Simulation summary

With PET-OMat-S (machine-learned potential), we obtain for ordered ScSe0.5S0.5 in R3m an elastic tensor component C44 of 64.77 GPa, a Voigt-Reuss-Hill Poisson ratio ν_VRH of 0.248, a polycrystalline P-wave velocity of 6.065 km s⁻¹, a transverse acoustic velocity vT in polycrystalline form of 3.513 km s⁻¹ and a ΘD (elastic) of 433.6 K. With MACE-MPA-0+D3(BJ) (machine-learned potential), we obtain for Ga2Zn2MgO6 in Cm an atomic volume of 11.3 A^3/atom. Calculations on AuSrAs in I4_1md with HSE06 (remark: doubtful: it includes the strain energy of another functional's geometry) yield an enthalpy of formation of -0.95 eV atom⁻¹. Calculations on CrLi2O2F in P-3m1 with HSE06 (remark: not the ground state) yield a calculated widest DOS gap near the Fermi level EF of 4.432 eV, a calculated energy separation between the highest filled and lowest empty states of 4.432 eV and a largest single-site spin moment (m_max) of 2.610 μB.